Calculated properties

Q: What does CCSD(T)//ωB97X-D3(BJ) give for the gas-phase dissociative electron attachment e⁻ + SnCl3(OEt) → SnCl3⁻ + OEt (remark: not checked against measurements; a structure keeps a stray imaginary mode)?
A: The 0 K thermochemical threshold energy is -0.88 eV.

Task: estimate the CCSD(T)//ωB97X-D3(BJ) result for dissociative electron attachment to gas-phase SnF4(CO) yielding F⁻ and SnF3(CO) (remark: not checked against measurements).
Answer: 0 K thermochemical threshold energy 1.47 eV

Task: estimate the CCSD(T)//ωB97X-D3(BJ) result for the gas-phase dissociative ionization e⁻ + GaCl3(NCMe) → GaCl3 + MeCN⁺ + 2 e⁻ (NCMe: acetonitrile) (remark: not checked against measurements).
Answer: 0 K thermochemical threshold energy 13.07 eV

Task: estimate the PBE0-D3(BJ)//ωB97X-D3(BJ) result for the gas-phase ion-pair formation e⁻ + Sb(SMe)3 → Sb(SMe)2⁺ + SMe⁻ + e⁻ (remark: not checked against measurements).
Answer: 0 K thermochemical threshold energy 7.53 eV

Task: estimate the B2GP-PLYP-D3(BJ)//ωB97X-D3(BJ) result for the gas-phase dissociative ionization e⁻ + VCl3(NHtBu) → VCl2(NHtBu) + Cl⁺ + 2 e⁻ (remark: not checked against measurements; spin-contaminated).
Answer: 0 K thermochemical threshold energy 15.73 eV

Task: estimate the PBE0-D3(BJ)//ωB97X-D3(BJ) result for the gas-phase ion-pair formation e⁻ + YCp2(SH) → YCp2⁺ + SH⁻ + e⁻ (remark: not checked against measurements).
Answer: 0 K thermochemical threshold energy 6.74 eV

Q: What does CCSD(T)//ωB97X-D3(BJ) give for the gas-phase dissociative ionization e⁻ + VCl3(OEt) → VCl2(OEt) + Cl⁺ + 2 e⁻ (remark: not checked against measurements; some of this molecule's thresholds have a large triples correction)?
A: The 0 K thermochemical threshold energy is 16.18 eV.

Task: estimate the CCSD(T)//ωB97X-D3(BJ) result for the gas-phase dissociative ionization e⁻ + HiPr-fmd → iPr-fmd + H⁺ + 2 e⁻ (parent molecule: N,N'-diisopropylformamidine).
Answer: 0 K thermochemical threshold energy 17.68 eV

Task: estimate the r2SCAN-D4//ωB97X-D3(BJ) result for the gas-phase dissociative ionization e⁻ + Te(NMe2)(OH) → Te(OH) + NMe2⁺ (rearranged) + 2 e⁻ (remark: not checked against measurements).
Answer: 0 K thermochemical threshold energy 7.76 eV

Task: estimate the r2SCAN-D4//ωB97X-D3(BJ) result for the gas-phase dissociative electron attachment e⁻ + BMe2(tBu) → BMe2 + tBu⁻ (remark: not checked against measurements).
Answer: 0 K thermochemical threshold energy 3.76 eV

Task: estimate the ωB97M-V//ωB97X-D3(BJ) result for the gas-phase ion-pair formation e⁻ + HfF2(NMe2)2 → HfF2(NMe2)⁻ + NMe2⁺ (rearranged) + e⁻ (remark: not checked against measurements).
Answer: 0 K thermochemical threshold energy 9.07 eV

Q: What does r2SCAN-D4//ωB97X-D3(BJ) give for the gas-phase dissociative ionization e⁻ + S(NEt2)2 → S(NEt2) + NEt2⁺ (rearranged) + 2 e⁻ (remark: not checked against measurements)?
A: The 0 K thermochemical threshold energy is 6.93 eV.